Calculated properties

[Ni(H₃SiO₄)(OH)(H₂O)₄] in aqueous solution, octahedral, triplet, ligand bound by 1 O, protonated at O ×3; ligand, in any protonation state: silicate / B3LYP-D4/C-PCM with 12 explicit outer waters / average distance from nickel to the oxygen donor atoms of the ligand: 2.084 Å / average nickel–hydroxide bond distance: 2.055 Å / average Ni–O distance to the coordinated water molecules: 2.134 Å / no. of H-bonds donated to outer H₂O: 10 / number of hydrogen bonds donated to the solute by outer-shell water molecules: 6
[Ni(H₃SiO₄)(H₂O)₅]⁺(aq), octahedral, triplet, ligand bound by 1 O, protonated at O ×3; ligand, in any protonation state: silicate / B3LYP-D4/C-PCM with 12 explicit outer waters / average distance from nickel to the oxygen donor atoms of the ligand: 2.066 Å / average Ni–O distance to the coordinated water molecules: 2.117 Å / no. of H-bonds donated to outer H₂O: 11 / number of hydrogen bonds donated to the solute by outer-shell water molecules: 5